[r²SCAN+rVV10] α-cristobalite SiO2(101) with 4.9 single silanols per nm², etch step (*O)2Si(OH)2 + H2O(g) → (*O)Si(OH)3 + *OH (H2O breaking the Si-O back bond, with a neighbouring group of the surface as the proton's relay; once the site has reacted with 1 H2O), 1.63 nm² cell: highest occupied level of the slab (before the step, relative to vacuum) = -8.41 eV, lowest unoccupied level of the slab (before the step, relative to vacuum) = -1.82 eV, change in the cell's outward dipole (at the transition state, from the surface before the step) = 0.22 e Å
[r²SCAN+rVV10] H-Si(100) surface (2×1, 1 H on each dimer atom), etch step (*O)2(*SiH)SiH + HCl(g) → (*O)(*SiH)SiHCl + *OH (HCl breaking the Si-O back bond; O inserted in two of its back bonds), 1.18 nm² cell (remark: its k-points omit Γ, so the gap may be too wide): highest occupied level of the slab (before the step, relative to vacuum) = -5.26 eV, lowest unoccupied level of the slab (before the step, relative to vacuum) = -3.48 eV